compound	case	functional	remark	result
monoclinic (P21/c) Hf0.5Zr0.5O2 with Y on 6.25% of the cation sites and compensating vacancies on 1.56% of the O sites	clamped to the polar phase's (111) plane at 0% biaxial strain, in its own lowest orientation, one quasi-random Hf15Zr15Y2O63 cell	r2SCAN+rVV10	the monoclinic phase is strongly distorted	Z*(Y), mean 3.95 e; Z*(Hf), mean 5.19 e; Z*(Zr), mean 5.28 e; Z*(O), mean -2.62 e
Re on Ru's site in amorphous Ru50Ta50	mean over sites	PBEsol on r2SCAN geometries	the same calculation in r2SCAN missed its lab check; a learned potential made the glass; only 2 sites gave a value; sites were chosen for an easy hop of the host's atom	ΔQ relative to Ru self-diffusion (ΔEm − Eb, vacancy mechanism, Eb > 0 for attraction) 0.16 eV
amorphous HfO2 with 6.7 OH per nm²	tetrakis(dimethylamido)hafnium adsorbed on a full inhibitor layer of butylphosphonic acid (bound by BuPO3H2 + OH* → PC4H10O3* + H2O; 3.3 per nm²), 1.19 nm² cell	optB88-vdW//r2SCAN+rVV10	not checked against measurements; one patch of a glass that a learned potential made	molecular ΔE_ads (negative for binding) -1.05 eV
amorphous Si3N4 with 4.3 NH2 and 4.3 NH per nm²	Mo(CO)6 adsorbed on a full inhibitor layer of butylamine (bound by BuNH2 → C4H11N*; 1.7 per nm²), 1.16 nm² cell	transition-state theory on HSE06-D3(BJ)//r2SCAN+rVV10	not checked against measurements; one patch of a glass that a learned potential made; the slab has a lower form; with estimated vibrations	Ea(molecular desorption, 250 °C) in the Arrhenius rate law 0.52 eV; log10 of the rate constant for non-dissociative desorption in s⁻¹ at 150 °C 10.2; log10 of the rate constant for non-dissociative desorption in s⁻¹ at 250 °C 11.4; log10 of the rate constant for non-dissociative desorption in s⁻¹ at 350 °C 12.2
gas-phase reaction AlH2(dmap) → AlH2 + dmap	dmap: 1-dimethylamino-2-propoxide	optB88-vdW//PBE0-D3(BJ)	not checked against measurements	reaction enthalpy at 298 K 512.0 kJ mol⁻¹
AlH(CH₃)₂I* dissociation into AlH(CH₃)I* and CH₃* on the Al-terminated θ-CuAl₂(001) surface	-	rev-vdW-DF2	this method missed its lab check	energy barrier for the surface reaction from the adsorbed initial state 0.61 eV
the gas-phase abstraction AlH(CH3)2 + Cl → AlH(CH2)(CH3) + HCl	-	r2SCAN-D4//ωB97X-D3(BJ)	-	enthalpy of reaction at 298 K -34.1 kJ mol⁻¹
reaction RuHOF₃* + H* → RuOF₃* + H₂* on the Ru(0001) surface	-	optB88-vdW//rev-vdW-DF2	this method puts whole depositions too far uphill	reaction energy with each species adsorbed separately 0.23 eV
Si(110), with one H on each top Si atom	reaction Si-H* + PH2(tBu) → Si-PH2* + isobutane (PH2(tBu) = (tert-butyl)phosphine), 1.25 nm² cell, gas at 10 Pa	transition-state theory on rev-vdW-DF2//r2SCAN+rVV10	this method missed its lab check on sticking probabilities; from a constrained structure, not a true saddle; with estimated vibrations	log10 of the site-normalised net rate (s⁻¹) at 150 °C, parallel reactions not considered -36.2; log10 of the site-normalised net rate (s⁻¹) at 250 °C, parallel reactions not considered -29.3; log10 of the site-normalised net rate (s⁻¹) at 350 °C, parallel reactions not considered -24.6; log10 of the site-normalised net rate (s⁻¹) at 450 °C, parallel reactions not considered -21.2
gaseous WO(NMe2)	name: (dimethylamido)oxotungsten	B2GP-PLYP-D3(BJ)//ωB97X-D3(BJ)	not checked against measurements; spin-contaminated	vertical IP 7.79 eV
CH3CH2CH2CH adsorbed on Al/Rh-terminated RhAl(110)	-	rev-vdW-DF2	-	net QTAIM charge on the adsorbate -0.54 e; ΔWF on adsorption, 1.01 nm² per adsorbate -0.43 eV; largest harmonic frequency of the adsorbed species 3006 1/cm
HfSiO₄ glass	reaction Hf-O + HCl → Hf-Cl + H-O of one molecule with one Hf-O bond, for one reaction site picked to give a low-energy transition state, where O joining 1 Si and 1 Hf at 109° is displaced from Hf bonded to 5 O, breaking a 1.99 Å bond	PBE0-D3(BJ) on r2SCAN+rVV10 geometries	a learned potential made the glass; the attacked bond doesn't fully break	calculated Γ-point band gap of the cell at the transition state 6.54 eV; calculated supercell band gap at Γ in the product state 6.23 eV